| Crystal | Case | Functional | d_min(C–Rh), adsorbate C to surface Rh [Å] | d_min(O–Rh), adsorbate O to surface Rh [Å] | Intramolecular C–H bond length of the adsorbed species [Å] | Intramolecular C–O bond length of the adsorbed species [Å] |
|---|---|---|---|---|---|---|
| adsorbed HCO on Rh(111) with preadsorbed CO at 9.9 per nm² | 1.01 nm² cell | rev-vdW-DF2 | 2.11 | 2.07 | 1.11 | 1.28 |